Calculated properties

PBEsol predicts that Co diffusion along the Σ7 (21-30)[0001] symmetric tilt grain boundary in hcp Ru (remark: the same calculation in r2SCAN missed its lab check) has an activation energy including any defect formation (along [4-510]) of 4.05 eV. r2SCAN predicts that fluorine replacing oxygen in wurtzite BeO [P6$_3$mc] (charge -1, Cs symmetry) has a bond length F-Be (the shortest at the defect) of 1.491 Å and a net spin moment of 0 μB. r2SCAN predicts that an additional silver atom in the amorphous Ru$_{50}$Zr$_{50}$ matrix (relaxed from the largest voids, mean over sites) (remark: this method missed its lab check; a learned potential made the glass; single hops understate the barrier to diffusion) has a barrier of the easiest single hop of 1.10 eV. r²SCAN+rVV10 gives the band of the bend of OH bonded to Si (the higher in wavenumber of 2 such; one mode per cell) at the reacting site before the step Zn-O-H* + HfCl4 → Zn-O-HfCl3* + HCl (earlier: ZnMe2 binds at O-H and loses Me as CH4, then H2O replaces the grafted group's Me with OH, releasing CH4) on α-cristobalite SiO$_2$(101) with a single-silanol density of 4.9 nm⁻² (1.6 nm² cell) (remark: such values missed their lab check in r2SCAN+rVV10) a harmonic wavenumber of 1152 cm-1 and a harmonic wavenumber with D in place of H of 843 cm-1. PBEsol at r²SCAN's lattice predicts that the oxygen–boron complex (O$_{\mathrm{C}}$–B$_{\mathrm{Si}}$) in zinc-blende SiC (3C polytype, charge +1, C3v symmetry) has a mean distance from B to 3 C neighbours (for the defect's B) of 1.630 Å and a mean distance from O to 3 Si neighbours (for the defect's O) of 1.855 Å. B2GP-PLYP-D3(BJ)//ωB97X-D3(BJ) predicts that the gas-phase dissociative ionization e⁻ + W(CO)5(thf) → W(CO)4(thf)⁺ + CO + 2 e⁻ (thf: tetrahydrofuran) (remark: not checked against measurements) has a thermochemical threshold energy at 0 K of 8.92 eV. LDA gives an antiparallel bilayer of WGe2N4 sliding from AbBcBbA BaAcAaB to AbBcBbA CbBaBbC stacking (sites lettered from the bottom, anions in capitals) (remark: not checked against measurements; the LDA lacks long-range dispersion) an interlayer binding energy (in AbBcBbA BaAcAaB stacking) of 13.95 meV/Å². LAK ΔSCF on r²SCAN geometries predicts that a Ga atom (with a share of the trapped electrons; neighbours O at 1.85, 1.90 and 2.00 Å; nearest metal In at 2.61 Å; 2.61 Å from the defect) at interstitial H (charge -1; as a hydroxyl; nearest metals Ga at 2.3 Å, Ga at 2.4 Å, Ga at 2.6 Å, Ga at 2.7 Å and Ga at 2.8 Å) in amorphous In-Ga-Zn oxide (In:Ga:Zn = 1:4:1) (remark: not checked against measurements; a learned potential made the glass; metals trap two of the electrons, and in HSE06 such forms are almost never as stable as charge +1; includes a lasting rearrangement of the glass; without the cell's charged background, about 0.2 eV higher per unit of positive charge) has a core-level Ga 2p binding-energy shift (relative to its element's mean in the defect-free film) of -0.47 eV. HSE06 gives a single O vacancy in the near-interface region of an amorphous Al$_2$O$_3$/($\bar{2}$01)-oriented β-Ga$_2$O$_3$ structure (3.7 Å into the amorphous Al2O3 from interface 1, at a site bonded to 3 Al) (remark: one site in one model; one charge is only metastable; a lower structure may be missing; this method missed its lab check; includes rebonding) a mass-weighted displacement ΔQ between the charge states (+2/0) of 11.9 amu^½ Å. r2SCAN predicts that F-43m 3C-SiC with Se impurities filling 6.25% of the C sites (N_Se = 3.0×10²¹ cm⁻³) (periodic array of neutral dopants, at the undoped r2SCAN lattice, no spin-orbit coupling) (remark: not checked against measurements) has a shift on doping of the lowest level into which the conduction band edge splits of -1.231 eV, a spectral weight of the lowest level into which the conduction band edge splits of 32 %, a shift on doping of the second-lowest level into which the conduction band edge splits of 0.107 eV and a spectral weight of the second-lowest level into which the conduction band edge splits of 66 %. TASK predicts that an N dangling bond (backed by two Si and one Ga) near the interface of Si3N4 on the polar faces of GaN (1.3 Å into the amorphous Si3N4 from interface 1, the Ga face, (0001), of GaN against Si3N4) (remark: one site in one model; one charge is only metastable; the glass itself may hold the carrier; the carrier is trapped on other atoms nearby; involves a charge at which the stack's own anions bond to each other; the same calculation in HSE06 missed its lab check) has a transition level above valence band of GaN (+1/0) of 0.34 eV. transition-state theory with Eckart tunneling on r²SCAN-D4//ωB97X-D3(BJ) predicts that the gas-phase reaction of Co(CH$_2$CHCH$_2$)(CO)$_2$ with CH$_3$OH giving the oxidative-addition product CoH(CH$_2$CHCH$_2$)(CH$_3$O)(CO)$_2$ (remark: the same calculation in ωB97M-V missed its lab check on rates; may be far slower at low pressure) has a log10 of the rate constant in cm³ molecule⁻¹ s⁻¹ (100 °C, high-pressure limit) of -28.8, a log10 of the rate constant in cm³ molecule⁻¹ s⁻¹ (200 °C, high-pressure limit) of -25.9, a log10 of the rate constant in cm³ molecule⁻¹ s⁻¹ (300 °C, high-pressure limit) of -23.9 and a log10 of the rate constant in cm³ molecule⁻¹ s⁻¹ (400 °C, high-pressure limit) of -22.5. PBEsol predicts that the band of the skeletal bend at N bonded to two C, Ir and Ti (mixed with the skeletal bend at Ti bonded to three Ir and three N; the lower in wavenumber of 2 such; 2 modes per cell) at the reacting site after the step Ti(NMe2)4 → Ti(NMe2)3* + NMe2* on bare Ir(111) surface (1.0 nm² cell) (remark: not checked against measurements; the product may have lower forms) has an infrared intensity (per cell, field normal to the surface) of 0.9 km/mol. r2SCAN gives magnesium-doped Hf$_{0.25}$Zr$_{0.75}$O$_2$ in the polar Pca2_1 phase, Mg on 3.12% of cation sites with compensating V_O on 1.56% of O sites (stress-free, one quasi-random Zr24Hf7MgO63 cell, single domain, axis 1 the long one and 3 along the polarization as counted from fluorite) (remark: not checked against measurements) an elastic constant C11 of 341 GPa, an elastic constant C22 of 380 GPa, an elastic constant C33 of 383 GPa, an elastic constant C23 of 125 GPa, an elastic constant C13 of 100 GPa and an elastic constant C12 of 130 GPa. DD-PBE0 on HSE06 geometries predicts that Ga on Al's site next to Y on Al's site in α-Al2O3 [R-3c] (charge -1, spin 1/2, about C1 symmetry, nucleus: Y with 6 O at 2.03 to 2.34 Å, part of the defect, 2.75 Å from the atom with the most spin) (remark: this charge is never the stable one; the isotropic part lacks core polarization) has an isotropic ⁸⁹Y hyperfine coupling a of -19.1 MHz and an axial ⁸⁹Y hyperfine coupling b (A∥ = a + 2b) of -2.04 MHz. RPBE//rev-vdW-DF2 gives the surface reaction CHC(O)CHCO* + O* ⟶ CC(O)CHCO* + OH* on the Rh(100) slab (remark: not checked against measurements) a reaction energy (each species adsorbed separately) of -0.29 eV. r2SCAN predicts that fluorine in an interstitial position in Ta$_5$N$_6$ [P6$_3$/mcm] (most stable site, F next to 6 N and 2 Ta, F taken from HF with release of H2) (remark: not checked against measurements; the real crystal is probably full of vacancies, unlike this ideal one) has a solution energy (without zero-point energy) of 2.50 eV and a solution energy (with zero-point energy) of 2.45 eV. r2SCAN gives an O atom (bonded to 3 Ga; to 4 Ga without the defect; 3.56 Å from the defect) at interstitial H (charge +1; as a hydroxyl; nearest metals Ga at 2.4 Å, In at 2.6 Å, In at 2.7 Å, In at 2.8 Å and In at 3.1 Å) in amorphous In-Ga mixed oxide with a molar In-to-Ga ratio of 3:1 (remark: not checked against measurements; a learned potential made the glass; without the cell's charged background, about 0.2 eV higher per unit of positive charge; with the core hole its sign may differ) an initial-state O 1s binding-energy shift (relative to its element's mean in the defect-free film) of 0.40 eV and an initial-state O 1s binding-energy shift (relative to the same atom without the defect) of 0.21 eV. RPBE + harmonic transition-state theory on rescaled rev-vdW-DF2 geometries and vibrations gives the outward O diffusion step at the CoSi$_2$(110) surface terminated by Co and Si (1.2 O atoms/nm², from its most stable site up to 2.15 Å deep to that on the surface) (remark: not checked against measurements; a lower route may have been missed) a log10 of the rate constant in s⁻¹ (200 °C) of 5.5, a log10 of the rate constant in s⁻¹ (300 °C) of 6.8 and a log10 of the rate constant in s⁻¹ (400 °C) of 7.7. r2SCAN predicts that a Zn atom (bonded to 4 O; to 5 O without the defect; 3.20 Å from the defect) at an O vacancy holding two H (charge 0; as two H on metals; the missing O was bonded to 1 Ga and 3 Zn; nearest metals Ga at 1.8 Å, Zn at 2.0 Å, Zn at 2.7 Å, Zn at 2.8 Å and Zn at 3.1 Å) in amorphous Ga-Zn mixed oxide with a molar Ga-to-Zn ratio of 1:5 (remark: such values missed their lab check; a learned potential made the glass) has a quadrupole coupling C_Q of ⁶⁷Zn of -17.1 MHz and a field-gradient asymmetry η of 0.22. r²SCAN on r²SCAN+rVV10 geometries gives one Kr atom in amorphous organosilicate dielectric (SiCOH) containing one -CH3 group per silicon atom (simulated as Si$_{22}$C$_{22}$O$_{33}$H$_{66}$) (at one cell's bottleneck, centred 1.96 Å from the nearest atom of the undisturbed glass, closest contact Kr to H 2.66 Å) (remark: not checked against measurements; the glass is a bond-switching model) a barrier to permeation (highest point of the easiest path through the glass, relative to the free gas) of 0.95 eV and a barrier to diffusion (highest point of the easiest path through the glass, relative to the lowest site) of 0.87 eV. r²SCAN+rVV10 predicts that polar orthorhombic (Pca21) HfO2 with Sn on 6.25% of the cation sites ((001) film at 0% biaxial strain, one quasi-random Hf30Sn2O64 cell, single domain, axis 1 the long one and 3 along the polarization as counted from fluorite) has a clamped-ion piezoelectric constant e33 of 0.60 C/m², an internal-strain part of the piezoelectric constant e33 of -2.21 C/m² and a clamped-ion elastic constant C33 of 453 GPa. r²SCAN on HSE06 geometries gives antimony replacing nitrogen in w-AlN (charge -1, spin 1/2, about Cs symmetry, nucleus: N with 4 Al at 1.84 to 1.90 Å, 3.22 Å from the atom with the most spin) (remark: in a test radical the isotropic part was over 25% off the all-electron value) an isotropic ¹⁴N hyperfine coupling a of 33.9 MHz and an axial ¹⁴N hyperfine coupling b (A∥ = a + 2b) of 2.15 MHz. PBEsol predicts that a single In adatom at an A step (with a square microfacet) of Pd(111) has an energy at the step's foot relative to the terrace of -0.825 eV. PBEsol on HSE06 geometries gives C on B's site next to a vacancy of B in h-BN [P63/mmc] (at the measured lattice, charge 0, spin 1, about Cs symmetry, nucleus: N with 2 B at 1.40 Å, with the most spin) (remark: not fully relaxed) an isotropic ¹⁴N hyperfine coupling a of 36.3 MHz, an axial ¹⁴N hyperfine coupling b (A∥ = a + 2b) of 17.5 MHz, a quadrupole coupling eQVzz/h of ¹⁴N of 3.26 MHz and a net spin on the atom (in its Voronoi cell) of 0.719 electrons. LAK + defect scattering theory predicts that interstitial O next to a vacancy of Sc in Al3Sc [Pm-3m] (remark: not checked against measurements) has a residual resistivity in the dilute limit of 26.0 μΩ cm per at.%. DD-PBE0 on HSE06 geometries gives W on Hf's site next to interstitial H in monoclinic HfO2 [P21/c] (charge +1, spin 1, about C1 symmetry, nucleus: W with 7 O at 2.01 to 2.19 Å, part of the defect and with the most spin) a net spin on the atom (in its Voronoi cell) of 1.518 electrons. LDA on r²SCAN+rVV10 geometries gives a free-standing (100) film of 6 cation layers cut from rutile (P42/mnm) TiO2 (2×2 cell, with 5 HF taken up on each face per 54 Å² cell) (remark: not checked against measurements; some molecules are loosely bound and turn easily; sensitive to the arrangement of H) a magnitude of the difference between its faces' vacuum levels of 0.01 eV. LAK on r²SCAN geometries gives an O atom (bonded to 1 In and 1 Ga; 2.86 Å from the defect) at an O vacancy (charge +2; the missing O was bonded to 4 In; nearest metals In at 2.2 Å, In at 2.5 Å, In at 2.6 Å, In at 2.7 Å and In at 3.1 Å) in a-InGaZnO (In:Ga:Zn = 3:1:1) (remark: such values missed their lab check; a learned potential made the glass) a quadrupole coupling C_Q of ¹⁷O of 4.51 MHz. PBEsol ΔSCF on r²SCAN geometries predicts that the hydrogen–germanium complex (H$_{\mathrm{i}}$–Ge$_{\mathrm{Ga}}$) in β-Ga$_2$O$_3$ [C2/m] (charge 0, on the Ga site with 4 O at 1.84 to 1.87 Å, atom: Ge with 1 H at 1.57 Å and 4 O at 1.82 to 1.87 Å, part of the defect) (remark: such values missed their lab check) has a core-level Ge 2p binding-energy shift (relative to Ge on Ga's site at charge +1) of -1.19 eV. B3LYP-D4/C-PCM gives the first intermediate in the aqueous cleavage of the Si-C bond of SiF3-CH=CH2 (a cluster model of a low-k film, as made or after a plasma) by water (3 further explicit waters, in pure water, associative path; at this point: adduct) a Si-C distance (bond to the leaving group) of 1.858 Å, a Si-O distance (new bond) of 1.741 Å and an angle between the new bond and the bond to the leaving group of 122 degrees. optB88-vdW//rev-vdW-DF2 predicts that Rh(PF$_3$) on Al/Rh-terminated RhAl(110) with 11.9 preadsorbed Al atoms/nm² (1.01 nm² cell) (remark: the same calculation in rev-vdW-DF2 missed its lab check on clean surfaces) has a formation energy (against Rh(s), HF(g), PH3(g) and H2(g)) of -4.41 eV and a change in adsorption energy from the clean surface (positive if weaker) of -2.02 eV.